DFT results

Within PBEsol+SOC, Sc substituting for Fe in rhombohedral BiFeO3 in R3c (1 in 8) is found to have a M_tot per cell of 4.989 Bohr magnetons, a largest on-site spin moment of 3.742 Bohr magnetons and a max. abs. orbital moment on a single atom of 0.026 Bohr magnetons.
Within mBEEF, Se on the F site (SeF) in Cs3SO4F in P-43m (on 1 of 4 sublattice sites) is found to have a M_tot per cell of 1 Bohr magnetons.
Nb on the W site (NbW) in K2WO3S in P-1 (on 1 of 4 sublattice sites) was studied in r2SCAN+rVV10, where its M_tot per cell equals 1 Bohr magnetons and its largest on-site spin moment equals 0.452 Bohr magnetons.
Ga on the Si site (GaSi) in SiP2O7 in P21/c (on 1 of 4 sublattice sites) was studied in r2SCAN+D3(BJ), where its M_tot per cell equals 0.921 Bohr magnetons and its largest on-site spin moment equals 0.075 Bohr magnetons.
Within DFT-PBEsol, Rh on the Si site (RhSi) in thortveitite-type In2Si2O7 (on 1 of 6 sublattice sites) is found to have a M_tot per cell of 1 Bohr magnetons and a largest on-site spin moment of 0.463 Bohr magnetons.
Within r2SCAN+rVV10, Pb substituting for Tl in ScTlGeBr6 in P312 (1 in 6) is found to have a M_tot per cell of 1 Bohr magnetons and a largest on-site spin moment of 0.116 Bohr magnetons.
Within DFT-r2SCAN, a neutral Ga monovacancy (VGa) (site 1 of 3) in Sc2In3Ga3N8 in Cm (supercell size: 32 atoms) (remark: doubtful: the cell, or its vacuum, may be too small for this result) is found to have a M_tot per cell of 1 Bohr magnetons and a largest on-site spin moment of 0.275 Bohr magnetons.
Te on the Al site (TeAl) in ScAlO3 perovskite in Pnma (on 1 of 8 sublattice sites) was studied in r2SCAN+rVV10, where its M_tot per cell equals 1 Bohr magnetons and its largest on-site spin moment equals 0.163 Bohr magnetons.
Within r2SCAN+D3(BJ), Sr on the Ca site (SrCa) (6-fold site) in Ca2LaRuO6 in Pc (on 1 of 8 sublattice sites) (remark: not the ground state) is found to have a M_tot per cell of 12 Bohr magnetons and a largest on-site spin moment of 1.807 Bohr magnetons.
A neutral Cs monovacancy (VCs) in CsH6AsC2Se2 in C2/c (supercell size: 48 atoms) was studied in MS1, where its M_tot per cell equals 1 Bohr magnetons and its largest on-site spin moment equals 0.115 Bohr magnetons.
Zn on the Al site (ZnAl) (site 1 of 2) in Al2TiO5 in Cmc21 (on 1 of 12 sublattice sites) was studied in r2SCAN+D3(BJ)-ATM (remark: doubtful: the cell isn't fully relaxed), where its M_tot per cell equals 1 Bohr magnetons and its largest on-site spin moment equals 0.222 Bohr magnetons.
Ti on the W site (TiW) in WO3 in Pbcn (on 1 of 8 sublattice sites) was studied in SCAN+rVV10 (remark: doubtful: the k-mesh, or the interpolation on it, may be too coarse), where its M_tot per cell equals 1.999 Bohr magnetons and its largest on-site spin moment equals 0.320 Bohr magnetons.
Se on the In site (SeIn) in chalcopyrite CuInS2 in I-42d (on 1 of 8 sublattice sites) was studied in DFT-r2SCAN, where its M_tot per cell equals 0.997 Bohr magnetons and its largest on-site spin moment equals 0.173 Bohr magnetons.
W substituting for Nb in Cr2TaNbC4 in R-3m (1 in 4) was studied in OFR2 (remark: doubtful: the cells may differ in a second way, such as a distortion that only some of them made, so their differences needn't come from the stated change), where its M_tot per cell equals 14.97 Bohr magnetons.
Within DFT (LDA), Sc on the Ca site (ScCa) (9-fold site) in Ca3Mg2Cu2As4 in P-3m1 (on 1 of 9 sublattice sites) (remark: doubtful: the moment doesn't fit the electron count, so bands are partly filled on this k-mesh) is found to have a M_tot per cell of 0.573 Bohr magnetons and a largest on-site spin moment of 0.320 Bohr magnetons.
Zn substituting for Cu in CuAsO4 in I-4 (1 in 4) was studied in DFT-PBEsol, where its M_tot per cell equals 0.960 Bohr magnetons and its largest on-site spin moment equals 0.099 Bohr magnetons.